Simulation summary

Q: What does r2SCAN meta-GGA give for Cu₃NiReTi₃ (P4mm, tetragonal)?
A: The formation energy is -0.3 eV/atom.

Q: What does r2SCAN+rVV10 give for Hg₆IMg₇MoTe₁₃ (R3, rhombohedral)?
A: The formation energy is -0.5 eV/atom.

Q: What does r2SCAN meta-GGA give for BrLa₂O₄Y (P4/mmm, tetragonal)?
A: The bulk modulus B0 is 61 GPa.

Q: What does r2SCAN+rVV10 give for LiAg2P3S9 (C2/m)?
A: The net magnetic moment μ is 0.0 Bohr magnetons per atom.

Q: What does HSE06 hybrid DFT give for BaSr2(AsO4)2 (R-3m)?
A: The HSE06 minimum same-k energy spacing from the lowest conduction band to the next near the conduction band minimum (up to 5 eV) is 1.27 eV.

Task: estimate the HSE06 hybrid DFT result for GeSiTe (Cmcm, orthorhombic).
Answer: calculated E_gap 0.2 eV

Q: What does HSE06 hybrid DFT give for BaCuSe₃Y (Pnma, orthorhombic)?
A: The calculated E_gap is 1.6 eV.

Q: What does r2SCAN meta-GGA give for Ba₄Mg₃Na₈O₃₂P₈Zn (P1̄, triclinic)?
A: The modulus of rigidity (G) is 49 GPa and the modulus of elasticity is 123 GPa.